amorphous In-Zn-O with In:Zn = 1:2, O atom (bonded to 2 In and 2 Zn; 2.54 Å from the defect) at an O vacancy (charge +2; the missing O was bonded to 2 In and 2 Zn; nearest metals Zn at 1.9 Å, In at 1.9 Å, Zn at 2.0 Å, In at 2.5 Å and Zn at 3.0 Å); r²SCAN (remark: such values missed their lab check; a learned potential made the glass; the sign means little, as η is near 1); quadrupole coupling C_Q of ¹⁷O: 2.08 MHz; field-gradient asymmetry η: 0.97
amorphous InGaZnO4 (cooled at 3 K/ps), O atom (bonded to 1 In, 2 Ga and 1 Zn; 2.48 Å from the defect) at an O vacancy (charge +2; the missing O was bonded to 1 Ga and 2 Zn; nearest metals Zn at 2.1 Å, Ga at 2.1 Å, Zn at 2.9 Å, In at 2.9 Å and Ga at 3.1 Å); HSE06 on r2SCAN geometries (remark: such values missed their lab check; a learned potential made the glass; includes a lasting rearrangement of the glass); quadrupole coupling C_Q of ¹⁷O: 3.89 MHz
amorphous In-Ga-O with In:Ga = 2:1, O atom (bonded to 2 In and 2 Ga at 1.97 to 2.19 Å), non-defective cell, melt-quench realization 5; LAK on r2SCAN geometries (remark: such values missed their lab check; a learned potential made the glass); quadrupole coupling C_Q of ¹⁷O: 2.85 MHz
amorphous Ga-Zn-O with Ga:Zn = 2:1, O atom (bonded to 3 Ga; 2.95 Å from the defect) at interstitial H (charge -1; as H on metal; nearest metals Ga at 1.5 Å, Zn at 2.4 Å, Ga at 2.5 Å, Ga at 2.9 Å and Ga at 3.3 Å); HSE06 on r2SCAN geometries (remark: such values missed their lab check; a learned potential made the glass; usually not the lowest form at this charge); quadrupole coupling C_Q of ¹⁷O: 4.49 MHz